Calculated properties

Task: estimate the HSE06 result for Rb4U3NpO12 (I4/mmm).
Answer: calculated band gap E$_{g}$ 3.09 eV

Q: What does r2SCAN+rVV10 give for Ca2LaBiN (P4/mmm)?
A: The wavelength at the reflectance minimum is 740 nm and the reflectance at the dip is 14 %.